DFT results

When Li$_{2}$CaMgBr$_{4}$Cl$_{2}$ [P1] (-2% [010] uniaxial strain) is calculated with DFT-r2SCAN, the lowest zone-centre optic mode frequency (negative when imaginary) is 58.24 cm^-1, the direction-averaged optical dielectric constant is 3.053 and the n$_{∞}$ (orientational average) is 1.747.

When RbLiCdF$_{6}$ [P312] is calculated with DFT-r2SCAN (remark: doubtful: a missing or small moment may come from starting with too little spin, or none), the lowest zone-centre optic mode frequency (negative when imaginary) is 64.69 cm^-1.

When AuCdAs [P3m1] is calculated with DFT-PBEsol, the lowest zone-centre optic mode frequency (negative when imaginary) is 97.31 cm^-1.

When CsRbAuSb [P21/m] (on the lattice of CsRbAgSb) is calculated with DFT-PBEsol, the lowest zone-centre optic mode frequency (negative when imaginary) is 25.26 cm^-1.

When Cd$_{5}$Se$_{3}$Te$_{2}$ [R3m] (-0.75% [0001] uniaxial strain) is calculated with DFT-r2SCAN, the lowest zone-centre optic mode frequency (negative when imaginary) is 21.13 cm^-1.

When In$_{5}$AlP$_{3}$As$_{3}$ [P3m1] is calculated with PET-OMat-S (machine-learned potential), the lowest zone-centre optic mode frequency (negative when imaginary) is 31.27 cm^-1, the average lattice thermal conductivity at 300 K is 18.98 W/(m K), the κ$_{L}$ perpendicular to c at 300 K is 21.04 W/(m K), the lattice thermal conductivity κ$_{L}$ along c at 300 K is 14.86 W/(m K) and the isotopically pure lattice thermal conductivity κ$_{pure}$ at 300 K, averaged over x, y and z is 19.03 W/(m K).

When Pb$_{3}$SrNb$_{2}$O$_{9}$ [P$\bar{3}$m1] is calculated with DFT-HSE06, the lowest zone-centre optic mode frequency (negative when imaginary) is -132.0 cm^-1.

When scandium monotelluride [P6$_{3}$/mmc] (ε$_{biax}$ = +1.6% in the (0001) plane, all other strains zero) is calculated with DFT-HSE06, the lowest zone-centre optic mode frequency (negative when imaginary) is 72.00 cm^-1.

When SrCa3Ge2O8 [Pm] (on the lattice of SrCa3Sn2O8) is calculated with DFT-PBEsol, the lowest zone-centre optic mode frequency (negative when imaginary) is -165.2 cm^-1.

We ran DFT-r2SCAN on CsRbK$_{2}$BeAs$_{2}$ [R3m] and found that its lowest zone-centre optic mode frequency (negative when imaginary) is 29.74 cm^-1.

When BaCa2MgSi2O8 [P-3] is calculated with SevenNet-l3i5 (machine-learned potential), the lowest zone-centre optic mode frequency (negative when imaginary) is 73.87 cm^-1.

We ran DFT-PBEsol on Cs2KCo3Se6 [C2/m] (+1.2% biaxial strain in the (100) plane) and found that its lowest zone-centre optic mode frequency (negative when imaginary) is 44.58 cm^-1.

We ran DFT-HSE06 on Ti$_{2}$BTe [R$\bar{3}$m] (in the Hf$_{2}$BTe lattice) and found that its lowest zone-centre optic mode frequency (negative when imaginary) is 75.04 cm^-1.

We ran DFT (LDA) on Al$_{2}$B [P$\bar{3}$m1] and found that its lowest zone-centre optic mode frequency (negative when imaginary) is 109.3 cm^-1.

We ran rVV10 on Ge2SSe2Te [P3m1] and found that its lowest zone-centre optic mode frequency (negative when imaginary) is 16.46 cm^-1.

When CuPt4 [I4/m] is calculated with PET-MAD-S 1.6 (machine-learned potential), the lowest zone-centre optic mode frequency (negative when imaginary) is 94.67 cm^-1.

We ran DFT-r2SCAN on TiSiC$_{2}$ [R3m] (ε$_{biax}$ = +2% in the (0001) plane, all other strains zero) and found that its lowest zone-centre optic mode frequency (negative when imaginary) is 96.74 cm^-1, its direction-averaged optical dielectric constant is 11.91 and its n$_{∞}$ (orientational average) is 3.452.

We ran MACE-MPA-0 (machine-learned potential) on In2Au3As5 [R3m] and found that its lowest zone-centre optic mode frequency (negative when imaginary) is 17.64 cm^-1.

We ran BEEF-vdW on 1T-molybdenum ditelluride [P$\bar{3}$m1] (in the VTe$_{2}$ lattice) (remark: doubtful: it relaxed to a cell whose proportions differ from the given one's by over 8%) and found that its lowest zone-centre optic mode frequency (negative when imaginary) is 108.3 cm^-1.

When SrCuAgSiSSe3 [P1, no. 1] (in the unit cell of SrCuAgGeSSe3) is calculated with MACE-MPA-0 (machine-learned potential), the lowest zone-centre optic mode frequency (negative when imaginary) is 23.99 cm^-1.

When FePtNi [I4mm] is calculated with DFT-HSE06 (remark: doubtful: it relaxed to a cell whose proportions differ from the given one's by over 8%), the lowest zone-centre optic mode frequency (negative when imaginary) is 145.7 cm^-1.

We ran PET-OMAD-S (machine-learned potential) on Na$_{3}$BiS$_{4}$ [I$\bar{4}$2m] and found that its lowest zone-centre optic mode frequency (negative when imaginary) is 59.47 cm^-1.

When Ir$_{2}$MnGa [P4/mmm] is calculated with MACE-MPA-0 (machine-learned potential), the lowest zone-centre optic mode frequency (negative when imaginary) is 100.1 cm^-1.

We ran DFT-HSE06 on Sc$_{2}$Cd [Cmcm] (in the Sc$_{2}$Zn lattice) and found that its lowest zone-centre optic mode frequency (negative when imaginary) is 39.48 cm^-1.